Computed values

| crystal | case | theory | remark | F 1s binding energy (referenced to the vacuum level of the adsorbate-free surface, calibrated to one measured line) [eV] |
|---|---|---|---|---|
| non-crystalline HfO2 carrying 6.7 fluorine atoms per nm² of surface | surface F atom (bonded to Hf; 1.7 Å below the adsorbate-free surface's top heavy atom) beside intact adsorbed AsH3, coverage 0.84 per nm² | r²SCAN ΔSCF on r²SCAN+rVV10 geometries | its lab check passed, but had no case like this; one small patch, and a learned potential made the glass; the surface is metastable, as it has a lower form; a bond of the surface opens | 690.34 |